Computed values

film of face-centered cubic Al(110) on cubic CuI(110)
functional: r2SCAN+rVV10
remark: this method failed a lab check: work of separation
W<sub>sep</sub>: 0.835 J/m2

Pnma MoO3(100) on P21/m V2O5(001)
functional: r2SCAN+rVV10
W<sub>sep</sub>: 0.178 J/m2
shortest nearest-neighbor distance across the interface: 2.59 Å
potential step due to the interface dipole: 0.0642 eV

BL ZrSe<sub>2</sub>
functional: r2SCAN+rVV10
remark: this method failed a lab check: work of separation
work of separation W<sub>sep</sub>: 0.289 J/m2

Fm-3m SrF2(111) on P-3m1 La2O3(0001), fit 3
functional: r2SCAN+rVV10
W<sub>sep</sub>: 0.455 J/m2
shortest nearest-neighbor distance across the interface: 2.38 Å
potential step due to the interface dipole: -0.227 eV

film of cubic RbF(100) on cubic SrTiO<sub>3</sub>(100)
functional: r2SCAN+rVV10
W<sub>sep</sub>: 1.68 J/m2
shortest nearest-neighbor distance across the interface: 2.09 Å
potential step due to the interface dipole: -2.44 eV

film of Ti(0001) on BaO-terminated BaZrO<sub>3</sub>(001)
functional: r2SCAN+rVV10
remark: this method failed a lab check: a work of adhesion's change between two substrates
W<sub>sep</sub>: 1.44 J/m2
W<sub>ad</sub> (capped at 2γ_metal): 1.44 J/m2
Young's contact angle: 114 deg

film of cubic Ar(111) on distorted antiperovskite Ca<sub>3</sub>AsN(100)
functional: r2SCAN+rVV10
W<sub>sep</sub>: 0.167 J/m2
shortest nearest-neighbor distance across the interface: 3.09 Å
potential step due to the interface dipole: -0.521 eV

Fm-3m LiF(100) on Cmcm Sr2Ta2O7(010)
functional: r2SCAN+rVV10
W<sub>sep</sub>: 0.490 J/m2
shortest nearest-neighbor distance across the interface: 2.07 Å
potential step due to the interface dipole: -0.558 eV